[PET-MAD-S 1.6 (machine-learned potential)] α-cristobalite-like CO2: G_Hill = 146.2 GPa, modulus of elasticity (Hill average) = 326.3 GPa, elastic stiffness coefficient c11 = 373.2 GPa, elastic stiffness coefficient c12 = 27.91 GPa, elastic stiffness coefficient c13 = 66.13 GPa, elastic stiffness coefficient c33 = 227.5 GPa [experiment: CO2 (solid, Pa-3): Young's modulus = 13.12 GPa (80 K)]